Calculations on the recoil ejection of SiH from the surface of Si₀.₅Ge₀.₅(100)-(2×1) with one H per dimer atom plus 6.5 additional O per nm² (SiH with 3 Si-O bonds to the surface given a translational kick straight out along the normal, its Si starting 1.21 Å under the highest atom, in a 1.22 nm² cell at 0 K) with DFT (r2SCAN) (remark: Bader's method divides the host's own bonds unreliably) yield a Bader charge of the kicked Si (before the kick) of 3.07 e.